W2TaMo3 in P4mm, #99 by EAM (force field) → VRH shear modulus G 120.9 GPa, polycrystalline Young's modulus (Hill) 315.9 GPa, single-crystal elastic constant C11 431.5 GPa, single-crystal elastic constant C12 191.3 GPa, single-crystal elastic constant C13 193.0 GPa, single-crystal elastic constant C33 432.5 GPa
Pt10CuNi in Imm2, #44 by r²SCAN (remark: doubtful) → VRH shear modulus G 49.91 GPa, polycrystalline Young's modulus (Hill) 140.2 GPa, highest Γ-point phonon frequency of the simulation cell 193.6 cm^-1, enthalpy of mixing ΔH_mix from the P-62m end members Pt5Ni and Pt5Cu -1.134 meV per atom, νH 0.404, speed of sound (longitudinal, polycrystalline) 4.009 km s⁻¹
AcScSO6 in P312 by SevenNet-0+D3(BJ) (machine-learned potential) → VRH shear modulus G 43.20 GPa, polycrystalline Young's modulus (Hill) 115.7 GPa, single-crystal elastic constant C11 229.9 GPa, single-crystal elastic constant C12 132.2 GPa, single-crystal elastic constant C13 72.84 GPa, single-crystal elastic constant C33 135.2 GPa
La3AsO6 in R-3 by SevenNet-l3i5 (machine-learned potential) → VRH shear modulus G 33.28 GPa, polycrystalline Young's modulus (Hill) 90.29 GPa, single-crystal elastic constant C11 174.2 GPa, single-crystal elastic constant C12 89.18 GPa, single-crystal elastic constant C13 87.18 GPa, single-crystal elastic constant C33 106.7 GPa
BaSrIrNiO6 in F-43m, #216 by PBEsol → VRH shear modulus G 71.50 GPa, polycrystalline Young's modulus (Hill) 185.9 GPa, highest Γ-point phonon frequency of the simulation cell 712.9 cm^-1, largest atomic spin magnetic moment 1.694 Bohr magnetons, νH 0.300, speed of sound (longitudinal, polycrystalline) 5.681 km s⁻¹
ZnCd2Ge3As6 in C2 by PET-MAD-S 1.6 (machine-learned potential) → VRH shear modulus G 29.79 GPa, polycrystalline Young's modulus (Hill) 77.05 GPa, highest Γ-point phonon frequency of the simulation cell 270.0 cm^-1, enthalpy of mixing ΔH_mix from the P-4m2 end members ZnGeAs2 and CdGeAs2 9.196 meV per atom, νH 0.293, speed of sound (longitudinal, polycrystalline) 4.335 km s⁻¹
Hf3ZrCN3 in Pm-3m, #221 by PET-OMat-S (machine-learned potential) → VRH shear modulus G 155.9 GPa, polycrystalline Young's modulus (Hill) 386.6 GPa, single-crystal elastic constant C11 518.5 GPa, single-crystal elastic constant C12 112.1 GPa, single-crystal elastic constant C44 130.5 GPa, νH 0.240
V9TiRe2 in Cmmm, #65 by PET-OMat-S (machine-learned potential) → VRH shear modulus G 35.33 GPa, polycrystalline Young's modulus (Hill) 99.91 GPa, highest Γ-point phonon frequency of the simulation cell 288.9 cm^-1, enthalpy of mixing ΔH_mix from the P4/mmm end members V3Re and V3Ti -5.233 meV per atom, νH 0.414, speed of sound (longitudinal, polycrystalline) 5.226 km s⁻¹
K5H4Br in Immm, #71 by PET-MAD-S 1.6+D3(BJ) (machine-learned potential) → VRH shear modulus G 10.65 GPa, polycrystalline Young's modulus (Hill) 25.96 GPa, νH 0.219, speed of sound (longitudinal, polycrystalline) 4.032 km s⁻¹, transverse acoustic velocity vT in polycrystalline form 2.418 km s⁻¹, ΘD (elastic) 270.6 K
LiScSSe in Cc, #9 by PBEsol → VRH shear modulus G 8.80 GPa, polycrystalline Young's modulus (Hill) 24.35 GPa, highest Γ-point phonon frequency of the simulation cell 347.6 cm^-1, νH 0.384, speed of sound (longitudinal, polycrystalline) 4.070 km s⁻¹, transverse acoustic velocity vT in polycrystalline form 1.767 km s⁻¹
TlPbTeCl in R3m, #160 by PET-OMAD-S (machine-learned potential) → VRH shear modulus G 9.39 GPa, polycrystalline Young's modulus (Hill) 25.31 GPa, single-crystal elastic constant C11 39.77 GPa, single-crystal elastic constant C12 22.34 GPa, single-crystal elastic constant C13 21.65 GPa, single-crystal elastic constant C33 39.10 GPa
KHgBiBr3Cl3 in P1, #1 by MACE-MPA-0 (machine-learned potential) → VRH shear modulus G 3.19 GPa, polycrystalline Young's modulus (Hill) 8.22 GPa, νH 0.290, speed of sound (longitudinal, polycrystalline) 1.658 km s⁻¹, transverse acoustic velocity vT in polycrystalline form 0.902 km s⁻¹, ΘD (elastic) 89.56 K